Computed values

We ran DFT (PBEsol) on BaCo2In6Ga3 [P6/mmm] and found that its line resistivity at 8 nm linewidth and 300 K (square cross-section) is 42.9 μΩ·cm. We ran DFT (PBEsol) on cubic zirconium monoarsenide [Fm-3m, No. 225] and found that its line resistivity at 8 nm linewidth and 300 K (square cross-section) is 41.7 μΩ·cm. We ran DFT (PBEsol) on SrCaPt [F-43m] and found that its line resistivity at 8 nm linewidth and 300 K (square cross-section) is 74.2 μΩ·cm. We ran DFT (PBEsol) on tetragonal SrNiN [P42/mmc, No. 131] and found that its line resistivity at 8 nm linewidth and 300 K (square cross-section) is 6.3 μΩ·cm. We ran DFT (PBEsol) on B32 LiZn and found that its line resistivity at 8 nm linewidth and 300 K (square cross-section) is 17.2 μΩ·cm. We ran DFT (PBEsol) on TlTaSe2 [P-6m2] and found that its line resistivity at 8 nm linewidth and 300 K (square cross-section) is 137.7 μΩ·cm. We ran DFT (PBEsol) on tetragonal scandium nickel borocarbide [I4/mmm, No. 139] and found that its line resistivity at 8 nm linewidth and 300 K (square cross-section) is 54.1 μΩ·cm. We ran DFT (PBEsol) on hexagonal KPt3Al2 [P6/mmm, No. 191] and found that its line resistivity at 8 nm linewidth and 300 K (square cross-section) is 8.8 μΩ·cm. We ran DFT (PBEsol) on La4P3Se [Pm-3m] and found that its line resistivity at 8 nm linewidth and 300 K (square cross-section) is 48.9 μΩ·cm. We ran DFT (PBEsol) on ScPt2Ga [P63/mmc] and found that its line resistivity at 8 nm linewidth and 300 K (square cross-section) is 34.0 μΩ·cm. We ran DFT (PBEsol) on rhombohedral PdGaO2 [R-3m, No. 166] and found that its line resistivity at 8 nm linewidth and 300 K (square cross-section) is 12.3 μΩ·cm. When KPt2Te2 [P63/mmc] is calculated with DFT (PBEsol), the line resistivity at 8 nm linewidth and 300 K (square cross-section) is 39.5 μΩ·cm. We ran DFT (PBEsol) on orthorhombic CaCd2 [Imma, No. 74] and found that its line resistivity at 8 nm linewidth and 300 K (square cross-section) is 24.7 μΩ·cm. When orthorhombic LuAu [Cmcm, No. 63] is calculated with DFT (PBEsol), the line resistivity at 8 nm linewidth and 300 K (square cross-section) is 29.4 μΩ·cm. We ran DFT (PBEsol) on NaHf3P4 [R-3m] and found that its line resistivity at 8 nm linewidth and 300 K (square cross-section) is 65.4 μΩ·cm. We ran DFT (PBEsol) on tetragonal YMgGa [P4/nmm, No. 129] and found that its line resistivity at 8 nm linewidth and 300 K (square cross-section) is 62.2 μΩ·cm.